DFT results

- Mo₃NiPt₂ [#51]: PBEsol mean linear thermal expansion at 300 K in the full quasi-harmonic approximation by PBEsol 7.3 10⁻⁶/K, share of the positive part of the expansion at 300 K that modes with a negative Grüneisen parameter cancel, by PBEsol 0.00 %